DFT results

RbTlPdF3Br in Pm, (001)-plane biaxial strain: -1% | DD-r²SCANH | calculated energy band gap: 4.39 eV
Ta3Tl in P4/mmm | GAM | calculated energy band gap: 0.00 eV
TaTiMoRh in P4mm | optB88-vdW | calculated energy band gap: 0.00 eV
Sc2Se3 in R-3c | DFT (PBEsol) | calculated energy band gap: 0.99 eV [experiment: Sc2Se3 (Fddd): band gap = 2.13 eV]